Calculations on NbAuB (#63) with r2SCAN yield a volume of 13 Å³ per atom. With r2SCAN+rVV10, we obtain for Y3InSe6 (#36) a volume of 27 Å³ per atom.